Computed values

1. amorphous InGaZnO₄ (a-InGaZnO₄), O atom (bonded to 2 Ga and 1 Zn; 2.92 Å from the defect) at interstitial H (charge -1; as H on metal; nearest metals Zn at 1.6 Å, In at 2.0 Å, Zn at 2.5 Å, Zn at 2.5 Å and Ga at 3.0 Å): LAK on r2SCAN geometries (remark: such values missed their lab check; a learned potential made the glass; usually not the lowest form at this charge) nuclear quadrupole coupling constant C_Q of ¹⁷O 4.99 MHz